Computed values

At the r2SCAN+rVV10 level, Cs2UO2Cl4 [C2/m] (at 300 K) shows a median free path (heat carriers) of 6.7 nm and a median lifetime (heat carriers) of 4.7 ps.
According to DFT (r2SCAN), K3ScSi2O7 [P63/mmc] (at 300 K) has a median free path (heat carriers) of 2.6 nm and a median lifetime (heat carriers) of 1.0 ps.
According to DFT (r2SCAN), CuHPO4 [R-3] (at 300 K) has a median free path (heat carriers) of 39 nm.
According to r2SCAN+U, BaCo(SO4)2 [P-1] (at 300 K) has a median free path (heat carriers) of 2.8 nm and a median lifetime (heat carriers) of 1.3 ps.
At the r2SCAN+rVV10 level, Sr3P2 [Ia-3] (at 600 K) shows a median free path (heat carriers) of 40 nm and a median lifetime (heat carriers) of 15 ps.
According to DFT (r2SCAN), NaBaBO3 [C2/m] (at 300 K) has a median free path (heat carriers) of 8.6 nm.
According to DFT (r2SCAN), LaP5O14 [P21/c] (at 300 K) has a median free path (heat carriers) of 3.7 nm and a median lifetime (heat carriers) of 2.2 ps.
According to DFT (r2SCAN), AgAlSi3O8 [P-1] (at 300 K) has a median free path (heat carriers) of 1.5 nm and a median lifetime (heat carriers) of 0.85 ps.
According to r2SCAN+U, AgFe3(SO4)2(OH)6 [R-3m] (at 300 K) has a median free path (heat carriers) of 2.4 nm, a median speed (heat carriers) of 1.9 km/s and a median lifetime (heat carriers) of 1.4 ps.
At the DFT (r2SCAN) level, K2Al2Sb2O7 [P-3m1] (at 300 K) shows a median free path (heat carriers) of 6.9 nm and a median lifetime (heat carriers) of 2.3 ps.
At the DFT (r2SCAN) level, Ba2RuH6 [Fm-3m] (at 300 K) shows a median free path (heat carriers) of 43 nm and a median lifetime (heat carriers) of 19 ps.
At the DFT (r2SCAN) level, apatite-type Sr5V3O12Br (at 300 K) shows a median free path (heat carriers) of 8.2 nm, a median speed (heat carriers) of 2.0 km/s and a median lifetime (heat carriers) of 4.2 ps.